gaseous TiBr2⁺, doublet, cation of: titanium dibromide
functional: ωB97X-D3(BJ)
distance from central Ti to ligand Br: 2.263 Å
bromine–titanium–bromine angle: 122 deg

the transition state of the gas-phase ligand exchange TiBr4 + SiCl4 → TiBr3Cl + SiBrCl3, singlet path
functional: ωB97X-D3(BJ)
bond-breaking Ti···Br distance: 2.53 Å
Mayer bond order (MBO) of the Ti–Br bond being broken: 0.71
bond-breaking Si···Cl distance: 2.28 Å
Mayer bond order (MBO) of the Si–Cl bond being broken: 0.72
Ti-Cl distance (forming bond): 2.44 Å
Mayer bond order between the bond-forming Ti and Cl atoms: 0.63